DFT results

Within DFT-PBEsol, LaY$_{5}$Sb$_{6}$ (space group C2/m) (remark: without LO-TO splitting) is found to have a highest phonon wavenumber at q = 0 (without LO–TO splitting) of 179 cm-1.
V$_{3}$NiIr$_{2}$ (space group C2/m) was studied in SevenNet-0 (machine-learned potential) (remark: doubtful: it relaxed to a cell whose proportions differ from the given one's by over 8%), where its incompressibility equals 206 GPa.
Within DFT-PBEsol, Ag substituting for V in corundum-type V2O3 (space group R-3c) (1 in 16) is found to have a near-Fermi-level density of states (DOS, window half-width ≈ 0.4 eV) of 0.582 states/eV per atom, an electron spin polarization in an energy window around E$_{F}$ of 32.62 %, a total spin moment per cell of 15.73 μ_B and a largest single-site spin moment (m$_{max}$) of 1.141 μ_B.
Within DFT-PBEsol, KTaO$_{3}$ (potassium tantalate) (space group Pm$\bar{3}$m) is found to have a median optical excitation energy of 5.980 eV.